Computed values

RuSi in Pm-3m, no. 221, under uniaxial tension along [210], all other stress components relaxed by r2SCAN meta-GGA (remark: past the first instability in r2SCAN) -> minimum phonon frequency over q-points commensurate with a small supercell at a tensile strain of 7.5% (excluding acoustic modes at Γ, imaginary given as negative) -2.12 THz, minimum phonon frequency over q-points commensurate with a small supercell at a tensile strain of 10% (excluding acoustic modes at Γ, imaginary given as negative) -4.17 THz, minimum phonon frequency over q-points commensurate with a small supercell at a tensile strain of 15% (excluding acoustic modes at Γ, imaginary given as negative) -5.98 THz